Simulation summary

r²SCAN ΔSCF on r²SCAN+rVV10 geometries gives an F atom (bonded to Xe, and to Hf of the surface) of intact adsorbed XeF2 on hydroxylated monoclinic HfO2(001), with 7.6 bridging OH per nm² (coverage 0.95 per nm²) (remark: its lab check passed, but had no case like this; at best metastable, as a reacted form is lower; less sure, as electrons probably drifted into a level that the hole pulls down) a binding energy Eb of the fluorine 1s level with respect to the vacuum level of the surface without adsorbates (calibrated to one measured line) of 690.65 eV.
r²SCAN ΔSCF on r²SCAN+rVV10 geometries predicts that an F atom (bonded to 2 Al of the surface) of reacted F2 (split into 2 × F (on Al)) on clean AlN(10-10) (at a coverage of 1.08/nm²) (remark: its lab check passed, but had no case like this; other products may be lower) has a binding energy Eb of the fluorine 1s level with respect to the vacuum level of the surface without adsorbates (calibrated to one measured line) of 691.71 eV.